DFT results

orthorhombic Ni₂Si₆Tb (#63)
functional: a learned potential, on a structure that the potential relaxed and DFT didn't
mean atomic volume of the structure optimised with a machine-learned potential and not with DFT: 15.27 Å^3/atom
E_f (MLIP energy and geometry, not DFT-relaxed): -0.352 eV/atom
MLIP energy above competing phases (MLIP-relaxed structure, no DFT relaxation): 139 meV atom⁻¹

rhombohedral GaH₆N (#160)
functional: a learned potential, on a structure that the potential relaxed and DFT didn't
mean atomic volume of the structure optimised with a machine-learned potential and not with DFT: 9.77 Å^3/atom
E_f (MLIP energy and geometry, not DFT-relaxed): -0.136 eV/atom
MLIP energy above competing phases (MLIP-relaxed structure, no DFT relaxation): 45 meV atom⁻¹

hexagonal Au₂BaH₂ (#187)
functional: a learned potential, on a structure that the potential relaxed and DFT didn't
mean atomic volume of the structure optimised with a machine-learned potential and not with DFT: 18.77 Å^3/atom
E_f (MLIP energy and geometry, not DFT-relaxed): -0.333 eV/atom
MLIP energy above competing phases (MLIP-relaxed structure, no DFT relaxation): 83 meV atom⁻¹

orthorhombic B₃SiZr₂ (#63)
functional: a learned potential, on a structure that the potential relaxed and DFT didn't
mean atomic volume of the structure optimised with a machine-learned potential and not with DFT: 12.01 Å^3/atom
E_f (MLIP energy and geometry, not DFT-relaxed): -0.822 eV/atom
MLIP energy above competing phases (MLIP-relaxed structure, no DFT relaxation): 152 meV atom⁻¹

trigonal Cu₂Li₂Pd₃ (#164)
functional: a learned potential, on a structure that the potential relaxed and DFT didn't
mean atomic volume of the structure optimised with a machine-learned potential and not with DFT: 13.15 Å^3/atom
E_f (MLIP energy and geometry, not DFT-relaxed): -0.248 eV/atom
MLIP energy above competing phases (MLIP-relaxed structure, no DFT relaxation): 49 meV atom⁻¹

monoclinic Bi₂O₃Pb₃ (#11)
functional: a learned potential, on a structure that the potential relaxed and DFT didn't
mean atomic volume of the structure optimised with a machine-learned potential and not with DFT: 25.79 Å^3/atom
E_f (MLIP energy and geometry, not DFT-relaxed): -0.767 eV/atom
MLIP energy above competing phases (MLIP-relaxed structure, no DFT relaxation): 81 meV atom⁻¹

tetragonal Ba₃Mg₂₆P₆ (#123)
functional: a learned potential, on a structure that the potential relaxed and DFT didn't
mean atomic volume of the structure optimised with a machine-learned potential and not with DFT: 23.00 Å^3/atom
E_f (MLIP energy and geometry, not DFT-relaxed): -0.417 eV/atom
MLIP energy above competing phases (MLIP-relaxed structure, no DFT relaxation): 64 meV atom⁻¹

trigonal Pd₃Sb₄Te₅ (#164)
functional: a learned potential, on a structure that the potential relaxed and DFT didn't
mean atomic volume of the structure optimised with a machine-learned potential and not with DFT: 24.76 Å^3/atom
E_f (MLIP energy and geometry, not DFT-relaxed): -0.223 eV/atom
MLIP energy above competing phases (MLIP-relaxed structure, no DFT relaxation): 129 meV atom⁻¹